MVS run on Ta2Nb2Ru(001) [I4/mmm, tetragonal], t_film = 16.3 Å finished: density of states within about 0.2 eV of the Fermi level = 1.163 states/eV per atom
r2SCAN+SOC run on Hf3ZrC2N2(010) [C2/m, monoclinic], t_film = 4.9 Å finished: density of states within about 0.2 eV of the Fermi level = 0.346 states/eV per atom
r2SCAN+SOC run on Sc2Zr3Zn2(11-20) [R3m, rhombohedral], t_film = 4.8 Å (remark: doubtful: the average over energy may be far from the value at the Fermi level itself, and can even change the other way) finished: density of states within about 0.2 eV of the Fermi level = 1.217 states/eV per atom
HSE03 run on TiV5 [Cmmm], (100) surface, 10.8 Å film finished: density of states within about 0.2 eV of the Fermi level = 1.228 states/eV per atom
rev-vdW-DF2 run on ScAl2Si2(10-11) [P-3m1, trigonal], t_film = 9.3 Å finished: density of states within about 0.2 eV of the Fermi level = 0.382 states/eV per atom
PBEsol run on CaPtAuAl2(100) [P4/nmm, tetragonal], t_film = 4.3 Å (remark: doubtful) finished: density of states within about 0.2 eV of the Fermi level = 0.488 states/eV per atom
PBEsol run on NbMoN [P4/nmm], (100) surface, 10.8 Å film finished: density of states within about 0.2 eV of the Fermi level = 0.527 states/eV per atom
r²SCAN run on FePd3Au(001) [C2/c, monoclinic], t_film = 6.7 Å finished: density of states within about 0.2 eV of the Fermi level = 0.613 states/eV per atom, spin polarisation near the Fermi level = -52.27 %, largest spin moment on one atom = 3.609 μB
PBEsol run on HfTa5Mo6(001) [Immm, orthorhombic], t_film = 20.4 Å finished: density of states within about 0.2 eV of the Fermi level = 0.853 states/eV per atom
r²SCAN run on La3Bi7 [Cmmm, orthorhombic] finished: density of states within about 0.2 eV of the Fermi level = 0.517 states/eV per atom
r²SCAN run on V3W3Mo2(010) [Immm, orthorhombic], t_film = 8.7 Å finished: density of states within about 0.2 eV of the Fermi level = 0.699 states/eV per atom
rev-vdW-DF2 run on SrRhGa3(100) [I4mm, tetragonal], t_film = 13.0 Å finished: density of states within about 0.2 eV of the Fermi level = 0.564 states/eV per atom